Computed values

Within TASK, an O vacancy with added 2 H near the interface of SiO2 on Si(001) (model 3) (within non-crystalline SiO2, 1.8 Å from interface no. 1) (remark: one site in one model; a metastable level in HSE06; the passivant doesn't stay bonded at the defect; the same calculation in HSE06 missed its lab check) is found to have a (+2/+1) charge transition level above the Si VBM of 0.27 eV.
Within TASK, a near-interfacial V_Si center in a HfO2-on-Si(001) stack (0.3 Å into the Si from interface 2, the lower (001) face of Si against HfO2, at a site bonded to 2 O + 2 Si) (remark: one site in one model; one charge is only metastable; includes a wider rearrangement of the stack; not converged with the cell's size; the same calculation in HSE06 missed its lab check) is found to have a (0/-2) charge transition level above the Si VBM of 1.12 eV, a (-1/-2) charge transition level above the Si VBM of 1.12 eV and a (-2/-3) charge transition level above the Si VBM of 1.61 eV.
Within HSE06, Sb on Si's site near the interface of Si4O5N2 on Si(001) (1.2 Å into the amorphous Si4O5N2 from interface 2, at a site bonded to 1 N + 3 O) (remark: one site in one model; not converged with the cell's size; this method missed its lab check) is found to have a (+1/0) charge transition level above the Si VBM of 0.85 eV, a distance of the (+1/0) trap level below E_C of Si of 0.27 eV, a (+1/0) charge transition level above the VBM of amorphous Si4O5N2 of 3.10 eV, a conduction band minimum of amorphous Si4O5N2 minus the (+1/0) charge transition level of 2.90 eV, a (0/-1) charge transition level above the Si VBM of 1.03 eV and a distance of the (0/-1) trap level below E_C of Si of 0.10 eV.
a Si vacancy decorated with 2 H atoms near the interface of HfSiO4 on Si(001) (3.1 Å beneath the top (001) surface of Si in contact with HfSiO4, interface 1) was studied in HSE06 (remark: one site in one model; one charge is only metastable; this method missed its lab check), where its (+2/+1) charge transition level above the Si VBM equals -0.13 eV and its (-1/-2) charge transition level above the Si VBM equals 1.48 eV.